Computed values

DFT-r2SCAN predicts that heavily doped InSb (F-43m) with 1.56% substitution of Sb by Se ([Se] = 2.3×10²⁰ cm⁻³) (ordered doping with neutral centers, lattice parameters constrained to undoped r2SCAN+rVV10 values, excluding spin-orbit coupling) (remark: the same calculation in HSE06 missed its lab check; the band is ill-defined at some k-points; the Fermi level is uncertain; the sampled k-points may miss some valleys) has a Fermi level with the valence band maximum set to zero of 0.931 eV and a doping-induced increase in optical bandgap of 0.872 eV.
TASK on r2SCAN geometries gives GaSb (F-43m) with Sn on 1.56% of the Ga sites (2.7×10²⁰ cm⁻³) (periodic array of neutral dopants, at the undoped r2SCAN+rVV10 lattice, no spin-orbit coupling) (remark: the same calculation in HSE06 missed its lab check; the sampled k-points may miss some valleys) a Fermi level with the valence band maximum set to zero of 1.308 eV, a doping-induced increase in optical bandgap of 0.436 eV, an electron optical mass of 0.159 mₑ and a bare plasma energy of 1.54 eV.
LAK on r2SCAN geometries predicts that InP (F-43m) with Hf on 3.12% of the In sites (6.1×10²⁰ cm⁻³) (periodic array of neutral dopants, at the undoped r2SCAN+rVV10 lattice, no spin-orbit coupling) (remark: the same calculation in HSE06 missed its lab check; the band is ill-defined, so it's taken as rigid; dopant states pin the Fermi level, so the carrier count is an estimate) has a Fermi level with the valence band maximum set to zero of 1.937 eV and a doping-induced increase in optical bandgap of 0.351 eV.
HSE06 on r2SCAN geometries gives InN in the P63mc structure containing 8.9×10²⁰ selenium impurities per cubic centimeter on 2.78% of the nitrogen lattice positions (periodic dopants in the neutral charge state, lattice vectors of the r2SCAN-relaxed undoped host, spin-orbit effects omitted) (remark: this method missed its lab check) a Fermi level with the valence band maximum set to zero of 2.194 eV, a doping-induced increase in optical bandgap of 1.703 eV, an electron optical mass of 0.380 mₑ and a bare plasma energy of 1.80 eV.
LAK on r2SCAN geometries gives cubic SrTiO$_3$ (Pm-3m) doped with F on 2.08% of the O sites (1.0×10²¹ cm⁻³) (periodic dopants in the neutral charge state, lattice vectors of the r2SCAN-relaxed undoped host, spin-orbit effects omitted) (remark: the same calculation in HSE06 missed its lab check; forms that distort the whole host were lower) a Fermi level with the valence band maximum set to zero of 2.776 eV, an electron optical mass of 0.789 mₑ and a bare plasma energy of 1.35 eV.
TASK on r2SCAN geometries gives cubic SrTiO$_3$ (Pm-3m) doped with F on 4.17% of the O sites (2.1×10²¹ cm⁻³) (periodic dopants in the neutral charge state, lattice vectors of the r2SCAN-relaxed undoped host, spin-orbit effects omitted) (remark: the same calculation in HSE06 missed its lab check; forms that distort the whole host were lower) a Fermi level with the valence band maximum set to zero of 3.157 eV, an electron optical mass of 0.898 mₑ and a bare plasma energy of 1.79 eV.
LAK on r2SCAN geometries gives H:MgZnO$_2$ (Pmc2₁) at [H] = 6.6×10²⁰ cm⁻³, i.e. 1.56% of the O sites (ordered alloy, periodic array of neutral dopants, site beside 2 Mg and 2 Zn, at the undoped r2SCAN lattice, site symmetry m, no spin-orbit coupling) (remark: the same calculation in HSE06 missed its lab check; another form is close in energy, and other methods may prefer it; the Fermi level is uncertain) a Fermi level with the valence band maximum set to zero of 3.576 eV and a doping-induced increase in optical bandgap of 0.727 eV.
TASK on r2SCAN geometries gives ZnO (P63mc) with B on 1.39% of the Zn sites (5.9×10²⁰ cm⁻³) (periodic array of neutral dopants, at the undoped r2SCAN lattice, no spin-orbit coupling) (remark: the same calculation in HSE06 missed its lab check) a Fermi level with the valence band maximum set to zero of 2.812 eV, a doping-induced increase in optical bandgap of 0.838 eV, an electron optical mass of 0.400 mₑ and a bare plasma energy of 1.42 eV.
LAK on r2SCAN geometries gives heavily doped CdTe (F-43m) with 6.25% substitution of Te by Cl ([Cl] = 9.0×10²⁰ cm⁻³) (ordered doping with neutral centers, lattice parameters constrained to undoped r2SCAN+rVV10 values, excluding spin-orbit coupling) (remark: the same calculation in HSE06 missed its lab check; the Fermi level is uncertain; the sampled k-points may miss some valleys) a Fermi level with the valence band maximum set to zero of 2.289 eV and a doping-induced increase in optical bandgap of 0.990 eV.
TASK on r2SCAN geometries gives InN in the P63mc structure containing 8.9×10²⁰ tellurium impurities per cubic centimeter on 2.78% of the nitrogen lattice positions (periodic dopants in the neutral charge state, lattice vectors of the r2SCAN-relaxed undoped host, spin-orbit effects omitted) (remark: the same calculation in HSE06 missed its lab check) a Fermi level with the valence band maximum set to zero of 2.060 eV, a doping-induced increase in optical bandgap of 1.638 eV, an electron optical mass of 0.392 mₑ and a bare plasma energy of 1.77 eV.
DFT-r2SCAN gives α-Ga2O3 (R-3c) with Ti on 1.56% of the Ga sites (6.5×10²⁰ cm⁻³) (periodic array of neutral dopants, at the undoped r2SCAN lattice, site symmetry 1, no spin-orbit coupling) (remark: the same calculation in HSE06 missed its lab check; another form is close in energy, and other methods may prefer it; dopant states pin the Fermi level, so the carrier count is an estimate) a Fermi level with the valence band maximum set to zero of 3.821 eV.